Simulation summary

When one Ta atom on free-standing monolayer h-BN with a single N vacancy (where it lands from above) is calculated with r2SCAN+rVV10, the Bader charge on the Ta atom is 0.56 e, the Hirshfeld spin moment of Ta is 0.00 Bohr magnetons, the net magnetic moment (spin) is 0 Bohr magnetons and the shortest tantalum–boron distance is 2.17 Å.
We ran r2SCAN on r2SCAN+rVV10 geometries on a Ta atom (in C10H31N5Ta; bonded to 5 N, and to O of the surface) of reacted Ta(NMe2)5 (turned into C10H31N5Ta (with H from the slab, on Ga and O)) on amorphous InGaZnO4 with 6.9 OH per nm² (coverage 0.86 per nm²) (remark: one small patch, and a learned potential made the glass; the surface is metastable, as it has a lower form; other products may be lower) and found that its ground-state Bader charge of Ta is 2.66 e, its final-state Bader charge of Ta, including the core-hole charge is 2.37 e and its core-hole-induced increase in the adsorbate's Bader electron count (overestimates CT) is 0.29.
We ran DFT-r2SCAN on an extra Ta atom in amorphous Ta50Si20N30 (relaxed from the largest voids, mean over sites) (remark: a learned potential made the glass) and found that its Bader charge of Ta at the transition state of the easiest hop is 0.93 e, its QTAIM atomic volume of Ta at the saddle point of the hop with the smallest migration barrier is 15.1 Å³, its Ta magnetic moment at the saddle point of the easiest hop is 0.0 Bohr magnetons and its d_min(Ta–X), X = any atom, at the lowest-energy-barrier saddle point is 2.16 Å.
We ran r2SCAN+rVV10 on one Ta atom on free-standing monolayer 1H-WSe2 with one Se vacancy in the upper face (where it lands from above) and found that its Bader charge on the Ta atom is 0.79 e, its Hirshfeld spin moment of Ta is 0.67 Bohr magnetons, its net magnetic moment (spin) is 1 Bohr magnetons, its shortest tantalum–tungsten distance is 2.58 Å and its shortest tantalum–selenium distance is 2.88 Å.
We ran DFT-r2SCAN on an excess Ta atom in non-crystalline Cu50Ta50 (relaxed from the largest voids, mean over sites) (remark: a learned potential made the glass) and found that its electrons lost by Ta at its resting site (Bader analysis) is 0.49 e, its Ta Bader volume at the local minimum is 16.4 Å³, its on-site magnetic moment of tantalum in its relaxed configuration is 0.0 Bohr magnetons and its nearest-neighbor distance of Ta in the relaxed structure is 2.55 Å.
When a surface Ta atom (bonded to 3 N, and to N and F of the adsorbate; 0.3 Å above the adsorbate-free surface's top heavy atom) beside reacted NF3 (split into N (on Ta) and 3 × F (on Ta)) on distorted cubic TaN(100) without adsorbates (coverage 0.65 per nm²) is calculated with r2SCAN on r2SCAN+rVV10 geometries (remark: the thin slab distorts; the surface is metastable, as it has a lower form; other products may be lower), the ground-state Bader charge of Ta is 2.49 e and the final-state Bader charge of Ta, including the core-hole charge is 2.13 e.
We ran DFT-r2SCAN on a Ta atom (bonded to 5 N at 2.08 to 2.24 Å; in the electrode's outer plane) in a stack of amorphous SiO2 between TaN(001) electrodes with 4.0 more O per nm² (remark: one small model of the interface) and found that its ground-state Bader charge of Ta is 1.96 e.
When a Ta atom (bonded to 4 N at 2.13 to 2.33 Å and 1 Ta at 3.09 Å; 2.2 Å into the electrode from the electrode's outer plane) in a stack of metal-insulator-metal stack (monoclinic HfO2(001), TaN(001) electrodes) is calculated with DFT-r2SCAN (remark: one small model of the interface; the stack has a lower, rebuilt form), the ground-state Bader charge of Ta is 1.41 e.
We ran r2SCAN on r2SCAN+rVV10 geometries on a Ta atom (in Cl2Ta; bonded to 2 Cl, and to 3 O of the surface) of the adsorbed product of the step O-H* + (O)2TaCl3* → (O)3TaCl2* + HCl (earlier: TaCl5 binds at O-H and loses Cl as HCl, then the grafted group loses Cl as HCl to another O-H) on SiO2 (amorphous, 4.1 surface OH per nm²) (coverage 0.69 per nm²) (remark: one small patch, and a learned potential made the glass; the surface is metastable, as it has a lower form; the product may have lower forms) and found that its ground-state Bader charge of Ta is 2.78 e, its final-state Bader charge of Ta, including the core-hole charge is 2.60 e and its core-hole-induced increase in the adsorbate's Bader electron count (overestimates CT) is 0.69.
When a surface Ta atom (bonded to H and 10 Ta; level with the adsorbate-free surface's top heavy atom; one of 2 alike) beside reacted MeOH (split into CH3O (on Ta) and H (on Ta)) on bare Ta(110) (coverage 0.81 per nm²) is calculated with r2SCAN on r2SCAN+rVV10 geometries (remark: other products may be lower), the ground-state Bader charge of Ta is 0.07 e and the final-state Bader charge of Ta, including the core-hole charge is -0.63 e.
We ran r2SCAN+rVV10 on lone tantalum atom on a free-standing one-layer 1H-MoS2 membrane with a small pore of two neighbouring missing S columns (where it lands) and found that its Bader charge on the Ta atom is 0.93 e, its Hirshfeld spin moment of Ta is 0.02 Bohr magnetons, its net magnetic moment (spin) is 1 Bohr magnetons, its shortest tantalum–molybdenum distance is 2.50 Å and its shortest tantalum–sulfur distance is 2.58 Å.
When a Ta atom (bonded to 5 Cl) of gaseous tantalum pentachloride (TaCl5) (isolated molecule) is calculated with r2SCAN on r2SCAN+rVV10 geometries, the ground-state Bader charge of Ta is 2.47 e and the final-state Bader charge of Ta, including the core-hole charge is 2.18 e.
When a Ta atom occupying an Al lattice site in nickel monoaluminide (Pm-3m) is calculated with DFT-r2SCAN, the Bader charge on Ta is 1.14 e, the atomic magnetic moment of tantalum is 0.0 Bohr magnetons, the V_rel is 7.0 Å³, the closest Ta-Ni contact is 2.50 Å and the closest Ta-Al contact is 2.90 Å.
We ran r2SCAN+rVV10 on one Ta atom on free-standing monolayer 1T-PtS2 with two S vacancies, one in each face and as close as they can be (where it lands) and found that its Bader charge on the Ta atom is 1.44 e, its Hirshfeld spin moment of Ta is 0.90 Bohr magnetons, its net magnetic moment (spin) is 1 Bohr magnetons and its shortest tantalum–platinum distance is 2.42 Å.
When lone tantalum atom on a free-standing one-layer 1H-WS2 membrane with one missing S atom in the top face (where it lands from below) is calculated with r2SCAN+rVV10, the Bader charge on the Ta atom is 0.96 e, the Hirshfeld spin moment of Ta is 2.78 Bohr magnetons, the net magnetic moment (spin) is 5 Bohr magnetons, the shortest tantalum–sulfur distance is 2.40 Å and the shortest tantalum–tungsten distance is 3.06 Å.
We ran r2SCAN on r2SCAN+rVV10 geometries on a Ta atom (bonded to 5 F, and to Cu of the surface) of intact adsorbed TaF5 on pristine Cu(111) (coverage 1.14 per nm²) and found that its ground-state Bader charge of Ta is 3.00 e, its final-state Bader charge of Ta, including the core-hole charge is 2.65 e and its core-hole-induced increase in the adsorbate's Bader electron count (overestimates CT) is 1.05.
We ran DFT-r2SCAN on an excess Ta atom in non-crystalline Ti42C17N41 (relaxed from the largest voids, mean over sites) (remark: a learned potential made the glass) and found that its electrons lost by Ta at its resting site (Bader analysis) is 2.07 e, its Ta Bader volume at the local minimum is 12.6 Å³, its on-site magnetic moment of tantalum in its relaxed configuration is 0.0 Bohr magnetons and its nearest-neighbor distance of Ta in the relaxed structure is 2.00 Å.
We ran r2SCAN on r2SCAN+rVV10 geometries on a Ta atom (bonded to 5 F, and to Ru of the surface) of intact adsorbed TaF5 on pristine Ru(0001) (coverage 0.99 per nm²) and found that its ground-state Bader charge of Ta is 2.80 e, its final-state Bader charge of Ta, including the core-hole charge is 2.42 e and its core-hole-induced increase in the adsorbate's Bader electron count (overestimates CT) is 1.11.
We ran r2SCAN+rVV10 on single Ta atom on suspended single-layer 1T-HfS2 with one V_S in the top face (where it lands from below) and found that its Bader charge on the Ta atom is 0.80 e, its shortest tantalum–sulfur distance is 2.34 Å and its shortest tantalum–hafnium distance is 2.92 Å.